Within B2GP-PLYP-D3(BJ)//ωB97X-D3(BJ), the gas-phase ion-pair formation e⁻ + BCl(OMe) → BCl⁻ + OCH3⁺ (rearranged) + e⁻ (remark: not checked against measurements) is found to have a thermodynamic threshold (T = 0 K) of 11.49 eV.
Within CCSD(T)//PBE0-D3(BJ), the gas-phase reaction Al(CH3)2Cp → Al(cyclo[CCHCHCHCH])(CH3) + CH4 (remark: the same calculation in ωB97M-V missed its lab check on main-group barriers) is found to have an activation enthalpy at 298 K (one step) of 279.4 kJ mol⁻¹.
Within scalar-relativistic MP2, the isolated neutral Na–Ta diatomic system (lowest-energy state found, classical scattering from the repulsive branch, as a function of c.m. collision energy) (remark: not checked against measurements; less sure, as one determinant describes the pair poorly) is found to have a diffusion cross section at 100 eV of 3.58 Å², a diffusion cross section at 300 eV of 2.07 Å², a diffusion cross section at 1000 eV of 1.07 Å² and a diffusion cross section at 3000 eV of 0.540 Å².
Within r2SCAN meta-GGA, Ge dangling bond back-bonded to two Ge and one O near the GeO2/Ge(001) interface (0.9 Å into the Ge from interface 1, total charge 0, reaction: Ge-H → H in one of that atom's back bonds) (remark: one path at one site in one model; not checked against measurements) is found to have a forward reaction barrier of 1.29 eV, a reverse energy barrier of 0.57 eV and an energy of the final state relative to the initial state of 0.72 eV.